Simulation summary

Q: What does RPBE give for O (interstitial) at a grain boundary in NiAl (CsCl prototype, asymmetric Σ75, (3 -4 0)/(2 -11 10), 52.2°) (number 73 of 141 candidate sites, most stable first, ranked by a machine-learned force field, solute areal density 0.81 nm⁻²) (remark: not checked against measurements; it moved off that site as it relaxed; may depend on the cell's size)?
A: The segregation energy from its most stable site in bulk NiAl (negative if bound) is -1.37 eV.